Calculated properties

When Fe9 Gd1 Th2 (R3m, rhombohedral) is calculated with PBEsol+U (remark: doubtful: it includes the strain energy of another functional's geometry), the enthalpy of mixing ΔH_mix from the R3̄m end members ThFe₃ and GdFe₃ is -1.938 meV/atom.